L12 TaCo3 [Pm-3m, no. 221], (111) face, 4.1 Å film
functional: PBEsol
WF: 4.87 eV

nickeline (nickel arsenide), (10-10) face, 9.4 Å film
functional: PBEsol
WF: 4.91 eV

W2MoSi6 [C222], (001) surface, 19.8 Å film
functional: PBE
WF: 4.26 eV

B20 osmium monosilicide, (001) face, 4.8 Å film
functional: PW91
WF: 5.00 eV

Li4NiPdAs4 [C2/m, no. 12], (100) face, 12.6 Å film
functional: PBEsol
WF: 3.37 eV

Ti6GaAl5 [C2/m], (001) surface, 17.8 Å film
functional: PBEsol
WF: 4.11 eV

nickel(II) telluride (NiTe), (11-20)-oriented film, about 8 Å thick, with Se for the outermost Te
functional: PBE
WF: 4.84 eV

VF2 [P42/mnm], (001) surface, 6.6 Å film
functional: PBE
WF: 2.58 eV

bismuth arsenide (BiAs), (100)-oriented film, about 11 Å thick, with Sb for the outermost As
functional: PBE+D3(BJ)
WF: 4.04 eV

vanadium nitride (VN) [F-43m, no. 216], (110) face, 7.7 Å film
functional: PBE
WF: 4.61 eV
experimental value: VN (Fm-3m): work function = 3.56 eV

HfNbCN [R3m, no. 160], (11-20) face, 4.8 Å film
functional: PBEsol
WF: 3.76 eV

Bi3Se4, Te atom occupying a Se lattice site (Te_Se) (6-fold site) in a sheet, 1 in 16
functional: r2SCAN
WF: 4.58 eV